With GGA-PBE, we obtain for a neutral C vacancy in 3C-SiC (F-43m) (54-atom cell, Si-rich) a ΔE$_f$ of 3.91 eV. Calculations on the neutral B vacancy in c-AsB (54-atom cell, B-rich) with r²SCAN (remark: doubtful) yield a ΔE$_f$ of 2.45 eV. With GGA-PBE, we obtain for a neutral In antisite on the As site (site 3 of 4) in As$_2$GaIn$_2$Sb (#156) (48-atom cell, from the pure elements) a ΔE$_f$ of 1.39 eV. Calculations on the neutral Ti vacancy (site 3 of 3) in Si$_4$TaTi$_3$ (#47) (32-atom cell, from the pure elements) with PET-OMat-S (machine-learned potential) yield a ΔE$_f$ of 2.23 eV. With DFT-LDA, we obtain for a neutral Sn antisite on the Se site (site 1 of 2) in Pb$_3$S$_3$Se$_2$Sn$_2$ (#8) (30-atom cell, from the pure elements) (remark: doubtful: it includes the strain energy of another functional's geometry) a ΔE$_f$ of 2.38 eV. Calculations on a neutral In vacancy in InAl3O6 (R3) (40-atom cell, from the pure elements) with MACE-MPA-0 (machine-learned potential) yield a ΔE$_f$ of 6.93 eV. With MACE-MPA-0+D3(BJ) (machine-learned potential), we obtain for the neutral Mg vacancy (site 1 of 2) in MgO$_3$Zn$_2$ (#146) (24-atom cell, from the pure elements) a ΔE$_f$ of 7.74 eV. With r²SCAN, we obtain for the neutral Cr vacancy (4-fold site) in Cr$_3$LiO$_8$ (#58) (48-atom cell, from the pure elements) (remark: not the ground state) a ΔE$_f$ of 9.29 eV. With SevenNet-0 (machine-learned potential), we obtain for the neutral Te vacancy (next to 1 Pd, 2 Pt and 1 Te) in PdPtTe$_4$ (#14) (24-atom cell, from the pure elements) (remark: doubtful: it includes the strain energy of another functional's geometry) a ΔE$_f$ of 0.65 eV. Calculations on the neutral Ti vacancy in C54 Si$_2$Ti (36-atom cell, Ti-rich) with GGA-PBEsol yield a ΔE$_f$ of 4.11 eV. With GGA-PBEsol, we obtain for a neutral Li interstitial in Al7Te10 (R32) (34-atom cell, Te-rich) a ΔE$_f$ of -0.67 eV. With r²SCAN, we obtain for a neutral Al antisite on the As site (site 4 of 4) in Al$_3$As$_2$Sb (#156) (36-atom cell, from the pure elements) (remark: doubtful: it includes the strain energy of another functional's geometry) a ΔE$_f$ of 3.71 eV. With optB88-vdW, we obtain for the neutral W vacancy in MoSSe$_3$W (#156) (24-atom cell, from the pure elements) (remark: doubtful: it includes the strain energy of another functional's geometry) a ΔE$_f$ of 4.06 eV. With DFT-LDA, we obtain for a neutral Nb vacancy in A15 Nb3Ge (Pm-3n) (32-atom cell, Nb-rich) a ΔE$_f$ of 1.99 eV. With MACE-MPA-0 (machine-learned potential), we obtain for a neutral Sc vacancy (site 2 of 2) in Sc3AlN4 (P4/mmm) (32-atom cell, from the pure elements) a ΔE$_f$ of 8.29 eV. Calculations on a neutral Pd self-interstitial in PdPtTe$_2$ (#160) (28-atom cell, from the pure elements) with rev-vdW-DF2 yield a ΔE$_f$ of 0.00 eV.